Calculated properties

B1-phase GaN with Mg occupying 12.5% and Ti occupying 12.5% of cation sites, stress-free, Ga₃₆Mg₆Ti₆N₄₈ SQS supercell, one configuration
functional: HSE06 on r2SCAN+rVV10 geometries
remark: the same calculation in r2SCAN+rVV10 missed its lab check
energy referenced to the wurtzite polymorph: 592.7 meV per formula unit

gas-phase dissociative electron attachment e⁻ + As(tBu)Cl2 → As(tBu)Cl⁻ + Cl
functional: B2GP-PLYP-D3(BJ)//ωB97X-D3(BJ)
remark: not checked against measurements
minimum energy thermochemically required for the reaction at 0 K: 2.00 eV

AlCo (space group No. 221), Cᵢ, CH₄ and H₂ partial pressures of 1 bar each, compound formation neglected
functional: PBEsol on rescaled r2SCAN geometries
remark: not checked against measurements; run without spin, though r2SCAN would give the crystal moments
log10 of the carbon solubility (atoms per host atom) at 100 °C: -54.2
log10 of the carbon solubility (atoms per host atom) at 400 °C: -27.7
log10 of the carbon solubility (atoms per host atom) at 800 °C: -15.2

free-standing SnO₂(101) thin film (rutile, P42/mnm, 6 cation layers), 1 NH₃ adsorbed on each surface per 27 Å² cell
functional: one-shot HSE06 on r2SCAN+rVV10 orbitals and geometries
remark: not checked against measurements; sensitive to the arrangement of H; a one-shot gap may be too wide; the k-mesh can miss a band edge
χ (mean of both faces): 3.20 eV
calculated energy gap (counting any surface states): 2.78 eV